dimerized Si(100) slab (2×1 reconstruction, one terminal H per dimer atom), band of the antisymmetric C-H stretch of CH3 bonded to N (one mode per cell) at the reacting site after the step Si-H* + Hf(NEtMe)4 → Si-NEtMe* + HfH(NEtMe)3, supercell cross-section 1.2 nm²; r²SCAN+rVV10 (remark: the product may have lower forms); band position (harmonic approximation): 3083 cm-1; ν_anh (Morse estimate): 2949 cm-1; harmonic frequency ω of the deuterated analog (D for H): 2283 cm-1
Ta in place of one Co atom 3.0 Å below the Co/Si-terminated CoSi(100) surface; BEEF-vdW on rescaled rev-vdW-DF2 geometries (remark: the same calculation in rev-vdW-DF2 missed its lab check on pure metals); segregation energy relative to the equivalent site 4.3 Å below the surface (negative if this site is favored): -0.50 eV